Task: estimate the DFT-PBEsol result for a neutral Te-on-Se antisite in Y8SiTe3Se3 [R-3m] (30-atom cell).
Answer: density of states N(E) averaged over approximately E<sub>F</sub> ± 0.4 eV 0.464 states/eV per atom

Task: estimate the DFT (LDA) result for La2Ir2Al2Ga [C2/m].
Answer: density of states N(E) averaged over approximately E<sub>F</sub> ± 0.4 eV 0.610 states/eV per atom

Q: What does DFT-r2SCAN give for a neutral iridium vacancy defect (Vac<sub>Ir</sub>) in AlIr<sub>2</sub>Zn [P4/mmm] (periodic cell with 32 atoms)?
A: The density of states N(E) averaged over approximately E<sub>F</sub> ± 0.4 eV is 0.317 states/eV per atom.

Task: estimate the HISS result for a hafnium atom occupying an yttrium lattice site (Hf<sub>Y</sub>) in Au<sub>3</sub>Ca<sub>2</sub>Y [C2/m] (1-in-4 replacement).
Answer: density of states N(E) averaged over approximately E<sub>F</sub> ± 0.4 eV 0.479 states/eV per atom

Task: estimate the DFT-r2SCAN result for neutral antisite yttrium on the gallium sublattice (Y<sub>Ga</sub>) (5-fold site) in Ga<sub>6</sub>Y [P4/nbm] (periodic cell with 28 atoms).
Answer: density of states N(E) averaged over approximately E<sub>F</sub> ± 0.4 eV 0.305 states/eV per atom

Task: estimate the DFT-HSE06 result for the (010) facet of Lu<sub>2</sub>Pt [Pnma] (9.2 Å thick film).
Answer: density of states N(E) averaged over approximately E<sub>F</sub> ± 0.4 eV 0.689 states/eV per atom

Task: estimate the DFT-HSE06 result for a fluorine atom occupying an oxygen lattice site (F<sub>O</sub>) in O<sub>2</sub>RbYb [R-3m] (1-in-14 replacement).
Answer: density of states N(E) averaged over approximately E<sub>F</sub> ± 0.4 eV 0.134 states/eV per atom

Q: What does mBEEF give for Co1 Ni1 Pt1 Si3 [#160]?
A: The density of states N(E) averaged over approximately E<sub>F</sub> ± 0.4 eV is 0.457 states/eV per atom.